Computed values

r²SCAN+rVV10 on rescaled rev-vdW-DF2 geometries gives Co/Si-terminated CoSi(100) with one Co atom 0.9 Å below the surface replaced by Sn (Sn relaxes off the site) (remark: the same calculation in rev-vdW-DF2 missed its lab check on pure metals; the slab may have a lower magnetic state) a segregation energy (from the like site 4.3 Å deep, negative if this site is favored) of -4.69 eV.
rev-vdW-DF2 gives Al-terminated NiAl(100) with one Ni atom 1.4 Å below the surface replaced by F (F relaxes off the site) (remark: this method missed its lab check on pure metals; metastable, as the impurity lies over 1 eV lower away from the site) a segregation energy (from the like site 4.3 Å deep, negative if this site is favored) of -0.14 eV.
rev-vdW-DF2 gives substitutional Mn at a lattice site 0.7 Å below the stepped Mo(321) surface (remark: this method missed its lab check on pure metals; reference state: its moment differs between functionals, so its structure may too) a segregation energy (from the like site 4.0 Å deep, negative if this site is favored) of -0.41 eV.
r2SCAN meta-GGA gives S solute atom at an Ru lattice site, coherent TB on (10-11), in hexagonal ruthenium (Ru) [P6<sub>3</sub>/mmc, No. 194] (remark: not checked against measurements; a lower structure may be missing) a segregation energy (on the tighter site in the fault plane, negative if bound) of -1.056 eV.
PBEsol on r²SCAN geometries predicts that Sn on Si's site at the single Shockley stacking fault (4,2) on (0001) in SiC [P63mc] (6H polytype, Zhdanov numbers counted towards the Si face, charge 0) (remark: not checked against measurements) has a segregation energy (on the site nearest the fault plane, negative if bound) of 0.043 eV and a segregation energy (on the lowest site near the fault, negative if bound) of 0.000 eV.
RPBE on r²SCAN geometries gives Cd_Nb at the unstable stacking fault along the 1/2[1-11] slip path on (110) in cubic niobium (Nb) [Im-3m, No. 229] (remark: not checked against measurements) a segregation energy (on the site nearest the fault plane, negative if bound) of 0.046 eV.
PBEsol on r²SCAN geometries gives Cr on Ag's site at the coherent twin boundary on (111) in Ag [Fm-3m] (remark: not checked against measurements) a segregation energy (on the site nearest the fault plane, negative if bound) of 0.011 eV and a segregation energy (on the lowest site near the fault, negative if bound) of 0.004 eV.
PBEsol on r²SCAN geometries gives Te on S's site at the I2 stacking fault on (0001) in CdS [P63mc] (charge 0) (remark: not checked against measurements) a segregation energy (on the site nearest the fault plane, negative if bound) of -0.020 eV.